Simulation summary

* nitrided SiO₂ on the (112̄0) face of 4H-SiC, C atom (bonded to 4 Si at 1.88 to 1.89 Å; 6.8 Å into the 4H-SiC from the interface) in a stack: HSE06 (remark: one small model of the interface) IAO-derived net atomic charge q(C) in the ground state -1.06 e